Simulation summary

r²SCAN+rVV10 gives a free-standing (111) film of 5 cation layers cut from monoclinic (P21/c) HfO2 (with 4 × (O replaced by 2 F) on each face per 49 Å² cell) (remark: not checked against measurements) a mean cation–fluorine bond length for 1-fold coordinated surface fluorine of 1.89 Å, an average Bader charge of surface F bonded to 1 cation of -0.66 e, a mean surface M–(μ_2-F) bond distance of 2.14 Å, a mean Bader charge of 2-coordinate fluorine at the surface of -0.74 e, a mean surface M–(μ_3-F) bond distance of 2.23 Å and a mean Bader charge of 3-coordinate fluorine at the surface of -0.76 e.